Simulation summary

DFT (r2SCAN) predicts that sulfur on Al sites in the RuAl(110) / Si-terminated 3C-SiC(111) coincidence interface (one solute atom per 1.64 nm², matched at 13:20 surface cells, rotated by 16.1°, SiC strained by 0.8% and -1.3%) (remark: not checked against measurements; an idealized interface, with no sites tried inside the SiC; the host has moments that may be an artifact; includes a transfer of charge that parted faces wouldn't have) has a solute energy on the SiC fracture surface minus that on a substitutional site in bulk RuAl of -0.72 eV. DFT (r2SCAN) predicts that P substituting for Al at the metastable form of the coincidence interface of RuAl(110) with O-terminated α-quartz SiO2(0001) (one solute atom per 1.26 nm², matched at 10:6 surface cells, rotated by 0°, SiO2 strained by 1.1% and -1%) (remark: not checked against measurements; an idealized interface, with no sites tried inside the SiO2; the partner has distorted; the clean interface may be only metastable; may not be fully relaxed; the host has moments that may be an artifact; the interface was relaxed in a higher electronic state; the conductor would break within itself first; the fracture surfaces are metastable; the bare oxygen-rich face may have a lower form) has an E_FS^seg, bulk RuAl substitutional site to RuAl fracture surface (negative if bound) of -0.81 eV. DFT (r2SCAN) gives Al in place of Ru at the RuAl(110) / TaN(0001) (WC-type, Ta-terminated) coincidence interface (one antisite atom per 1.51 nm², matched at 6:10 surface cells, rotated by 24.7°, TaN strained by 1.6% and -0.5%) (remark: not checked against measurements; an idealized interface, with no sites tried inside the TaN; the host has moments that may be an artifact; the conductor would break within itself first) a surface segregation energy E_seg^surf relative to the antisite in bulk RuAl, antisite on the RuAl fracture surface (negative if bound) of -1.17 eV. DFT (r2SCAN) predicts that Ru substituting for Al at the coincidence interface of RuAl(110) with Ti(0001) (one antisite atom per 1.26 nm², matched at 10:18 surface cells, rotated by 5.3°, Ti strained by -2.2% and -4.2%) (remark: not checked against measurements; an idealized interface, with no sites tried inside the Ti; a lower structure may exist; a lower, rearranged form isn't counted; the conductor would break within itself first) has a surface segregation energy E_seg^surf relative to the antisite in bulk RuAl, antisite on the RuAl fracture surface (negative if bound) of -0.16 eV.